Calculated properties

Q: What does r²SCAN+rVV10 give for the reaction O-Hf(NEtMe)3* + N2H4 → O-Hf(NEtMe)2(NHNH2)* + HNEtMe (co-reactant's ligand exchange; following O-H* + Hf(NEtMe)4 → O-Hf(NEtMe)3* + HNEtMe; the grafted Hf is bonded to one O and one OH of the surface) on α-cristobalite SiO₂(101) surface with a single-silanol density of 4.9 nm⁻² (1.63 nm² cell) (remark: not checked against measurements; other bonds change too)?
A: The reaction energy ΔE, separated reactants → separated products is -1.33 eV and the E_rxn with the gaseous product still adsorbed, relative to the separated reactants is -1.24 eV.

Q: What does RPBE//rev-vdW-DF2 give for the reaction cyclo[CH2CH2CHCHCH]* → CpH* + H* on Al-terminated γ-TiAl(110) (remark: not checked against measurements)?
A: The energy of reaction with all species adsorbed separately is 0.17 eV.

Task: estimate the rev-vdW-DF2//r²SCAN+rVV10 result for the reaction H* + H* → H2(g) (recombinative desorption) at two neighbouring top atoms (Ga-H and Ga-H) on H-covered GaN(0001), with one Si atom in the nearest like top site that isn't bonded to the site (H on three top atoms in four, 1.05 nm² cell) (remark: not checked against measurements).
Answer: surface reaction energy excluding product desorption 1.75 eV

Q: What does optB88-vdW//rev-vdW-DF2 give for the elementary step WCl₅* + Zn* → WCl₄* + ZnCl* on W(110) (remark: this method puts whole depositions too far uphill)?
A: The energy of reaction with all species adsorbed separately is -0.37 eV.

Task: estimate the r²SCAN+rVV10 result for the reaction OH* + Si(nBu)(OH)3 → C4H11O3Si* + H2O (Si(nBu)(OH)3 = butyltrihydroxysilane) on amorphous Al₂O₃ surface with an OH density of 7.2 nm⁻² (1.11 nm² cell) (remark: not checked against measurements; one patch of a glass that a learned potential made; the slab has a lower form).
Answer: reaction energy with the products still adsorbed, referenced to the separated reactants -1.52 eV, overall reaction energy, separated reactants to separated products -0.50 eV and by-product desorption energy 1.01 eV

Task: estimate the r²SCAN+rVV10 result for the reaction [C2H3O2]* + HfI4 → I* + [C2H3O2]HfI3* at a full inhibitor layer of acetic acid (bound by AcOH → C2H3O2* + ½ H2; 6.7 per nm²), less one molecule per cell, on clean (111) facet of Cu (1.48 nm² cell) (remark: not checked against measurements).
Answer: reaction energy with the products still adsorbed, referenced to the separated reactants -2.82 eV

Task: estimate the rev-vdW-DF2 result for bond cleavage in adsorbed CH₃CH₂CH₃ yielding CH₃CH₂CH₂* + H* on the Mo/Si termination of tetragonal MoSi₂(110) (remark: not checked against measurements).
Answer: energy of reaction with all species adsorbed separately 0.33 eV

Q: What does rev-vdW-DF2 give for the elementary step CH₂CCH* + O* → CHCCH* + OH* on Mo(321) (remark: not checked against measurements)?
A: The energy of reaction with all species adsorbed separately is 0.38 eV.